crystal & symmetry & theory & electron density of states mass [m_e] & effective density of conduction states at 300 K [per cm³] & distance to the next conduction band [eV] & hole mass [m_e] & hole density of states mass [m_e] & effective density of valence states at 300 K [per cm³] \\
\hline
Ba3Al2Bi4 & C2/c & r2SCAN+rVV10 & 0.91 & 2.2e+19 & 0.16 & 0.24 & 0.41 & 6.5e+18 \\